Simulation summary

With r2SCAN+rVV10, we obtain for the (011) surface plane of Au₄Ba₃Sb₄ in #71 a γ_surf of 0.69 J/m^2.
Calculations on AgPt₄ in #166 with DFT (r2SCAN) yield an E_form of -0.01 eV per atom.
With DFT (r2SCAN), we obtain for Al₃Co₆Fe in #11 an E_form of -0.34 eV per atom.
With HSE06, as a correction to r2SCAN+rVV10, we obtain for the (011̄2) surface plane of CaF₆Sn in #148 a HSE06 ionisation potential (IP) of 11.75 eV and a HSE06 electron affinity of the most stable surface of 3.65 eV.
Calculations on Na₅O₄Y in #71 with r2SCAN+rVV10 yield a G of 40 GPa and a Young's modulus of 99 GPa.
With r2SCAN+U, we obtain for the (001) surface plane of Cr₂F₂Li₃O₈P₂ in #2 a ΔE_H* (anion site) of 0.94 eV.
With G0W0@r2SCAN, we obtain for double perovskite Ba₂InO₆Ta (start: r²SCAN) a lowest direct E_g^QP (G0W0 from r2SCAN) of 6.43 eV and a r2SCAN-based G0W0 direct–fundamental gap difference of 0.00 eV.
Calculations on YNiGe2 in Cmcm with DFT (r2SCAN) yield a Wulff shape elongation of 1.21, a flatness of the crystal's equilibrium form of 1.05, a percentage of total facet area from the dominant form in the equilibrium morphology of 50 %, a weighted surface energy γ̄ (Wulff shape) of 1.14 J/m^2, an energy of formation of a 5 nm nanocrystal of -0.586 eV per atom and an equilibrium morphology sphericity of 0.94.
Calculations on the (130) surface plane of Ga₂Mg₂N₄Sr in #83 with DFT (r2SCAN) yield a γ_surf of 1.29 J/m^2.
Calculations on the (210) surface plane of NiSiTa in #62 with the study of adsorption in HSE06 (starting from r2SCAN's structures) yield a hydrogen adsorption energy calculated with the HSE06 hybrid functional of -0.909 eV.
With r2SCAN+rVV10, we obtain for ordered MgSnSb₀.₅P₁.₅ in #5 a bulk modulus B of 57 GPa.
With DD-RSH-CAM with spin-orbit coupling, we obtain for La2H4Se in R-3m a calculated difference between the lowest direct and fundamental band gaps (E_dir − E_g) in DD-RSH-CAM of 0.12 eV.
Calculations on AgCNS in #160 with DFT (r2SCAN) yield a bulk modulus B of 28 GPa.
With DFT (PBEsol), we obtain for CsCl-type AlNi a ρ_calc of 6.07 g/cm3, an energy relative to competing phases of -55 meV per atom and a DOS at the Fermi level of 0.40 per eV per atom. Experimentally, it has a density of 5.88 g/cm³.
With the study of a defect (r2SCAN, along one configuration coordinate), we obtain for Al-site Zn (Zn_Al) in wurtzite AlN in #186 a full width at half-maximum (FWHM) of the defect-related PL band at 300 K of 0.51 eV and a Huang-Rhys factor of the defect of 6.7.
Calculations on interstitial O in DyFeO3 in Pnma with r2SCAN+U (remark: 4f moments left out) yield a binding energy of an extra oxygen atom to the host lattice of -1.66 eV, a volume change on inserting one O atom of 10.6 Å³, a change in total magnetic moment of the cell on adding one O atom of 0.00 Bohr magnetons and an absolute value of the volume change upon addition of a single oxygen atom of 10.61 Å³.